Computed values

We ran PET-OMAD-S (machine-learned potential) on TiWAl6 (P4/mmm) (-2.4% (001) biaxial strain) and found that its strain-induced change in total energy is 17.65 meV atom⁻¹ and its average of the two in-plane principal stresses (tension taken as positive) is -7.915 GPa.
When CdHgTe2 (P-6m2) (at 0.5 GPa) is calculated with GGA-PBE, the ΔV/V0 is -2.127 %.
When LaPbAlSnO6 (F-43m) is calculated with r²SCAN (remark: doubtful), the me* is 0.85 mₑ.
We ran GGA-PBE on CsBa2AsBr2 (P-6m2) (+1.5% biaxial strain in the (0001) plane) (remark: doubtful) and found that its static dielectric constant is 13.5.